Crystal; Space group; Case; Theory; Remark; Result
Cu₂HgBr₃I; P1; -; PET-OMAD-S (machine-learned potential); -; "Hill shear modulus 7.43 GPa; polycrystalline Young's modulus (Hill) 19.62 GPa; νH 0.321; vL (polycrystal) 2.196 km s⁻¹; vt (polycrystal) 1.128 km s⁻¹; elastic Debye temperature θD 123.5 K"
ZnAl2ZrN4; Pm; -; DFT-HSE06; -; formation energy -1.13 eV/atom
SiAsS; P1̄; uniaxial [100] strain of +2.4%; rev-vdW-DF2; -; calculated minimum direct band gap 1.715 eV
CdHg₅Se₂Te₄; Cm; under 3 GPa; Stillinger-Weber (force field); -; lowest optical phonon frequency at Γ (imaginary shown as negative) 34.56 1/cm
InGa₂As₃; C2/m; -; DFT-PBEsol; without LO-TO splitting; highest Γ-point phonon frequency 261 1/cm
NaAgCdSiS₂Se₂; P1; -; DFT-r2SCAN; without LO-TO splitting; highest Γ-point phonon frequency 511 1/cm
TaNb2W3; P4/mmm; -; DFT-r2SCAN; -; "a 3.225 Å; cell parameter along the c axis 9.688 Å; ρ 15.14 g/cm3; average nearest-neighbor distance 2.793 Å; avg. distance from W to its 8 NNs 2.794 Å"
MgHg₄STe₄; Imm2; uniaxial [001] strain of -1%; DFT-PBEsol; -; lowest optical phonon frequency at Γ (imaginary shown as negative) 13.77 1/cm
BaMgOS; P6₃mc; -; PBEsol+D3(BJ); -; lowest optical phonon frequency at Γ (imaginary shown as negative) 57.82 1/cm
Sc₂SeS₂; Pm; -; DFT-PBEsol; -; "harmonic mean of the directional hole effective masses 0.359 m_0; Hill shear modulus 26.43 GPa; polycrystalline Young's modulus (Hill) 66.40 GPa; highest Γ-point phonon frequency of the simulation cell 363.1 1/cm; alloy formation enthalpy from the P21/m parent compounds Sc₂Se₃ and Sc₂S₃ 3.463 meV per atom; νH 0.256"
HfIr₂Cu; I4/mmm; -; revTPSS; -; "density of states within about 0.2 eV of the Fermi energy 0.753 states/eV per atom; average electron speed at the Fermi level 3.889 10⁵ m/s"
CdHg₂ZnTeS₃; Amm2; under +6.75% shear between [010] and [001]; DFT-HSE06; -; calculated energy gap 0.86 eV
ZnSnAsSb; Cc; -; DFT-PBEsol; -; average volume per atom 27.9 Å³ per atom
BaLiMg₂; P4/mmm; -; DFT-HSE06; -; formation energy 0.17 eV/atom
Ti₂SiGe; Pmmm; -; DFT-HSE06; -; lowest optical phonon frequency at Γ (imaginary shown as negative) 96.47 1/cm
LuNbS₂O₂; C2; -; SevenNet-l3i5+D3(BJ) (machine-learned potential); -; bulk modulus K 101 GPa
LaCoGa5; P4/mmm; -; WC; -; density of states within about 0.2 eV of the Fermi energy 0.363 states/eV per atom
HgGaAlTe₂Se₂; C2; -; DFT-HSE06; doubtful: it includes the strain energy of another functional's geometry; alloy formation enthalpy from the I4̄ parent compounds HgGaAlTe₄ and HgGaAlSe₄ 8.726 meV per atom
Ba₂SrSO₆; Fm3̄m; -; DFT-PBEsol; -; "lowest optical phonon frequency at Γ (imaginary shown as negative) 113.1 1/cm; direction-averaged optical dielectric constant 4.197; static refractive index n(0) averaged over directions 2.049; double refraction (ne − no) 0.000"
MgZn3Ge4O12; C2; -; DFT-PBEsol; -; εs 10.9
BaZnBO₃F; P6̄; +1% (112̄0) biaxial strain; DFT-HSE06; -; calculated minimum direct band gap 5.998 eV
In₂Al₃As₅; I4̄m2; under 4 GPa; r2SCANh; -; calculated minimum direct band gap 2.151 eV
PbSi7C8; F-43m; -; DFT (LDA); -; conduction-band effective mass 0.51 m_0
Hf3ZrC4; P4/mmm; -; DFT-r2SCAN; -; average volume per atom 12.6 Å³ per atom